First-principles data

When the etch step (*O)2SiCl2 + HCl(g) → (*O)SiCl3 + *OH (HCl breaking the Si-O back bond; once the site has reacted with 1 HCl) on α-cristobalite SiO<sub>2</sub>(101) surface with 4.9 single silanols/nm² (cell area 1.63 nm²) is calculated with RPBE//r2SCAN+rVV10 (remark: r2SCAN+rVV10 missed its lab check on barriers), the activation barrier (from the adsorbed state) is 1.85 eV, the transition-state energy (relative to the separated reactants) is 1.75 eV and the reverse barrier is 0.66 eV.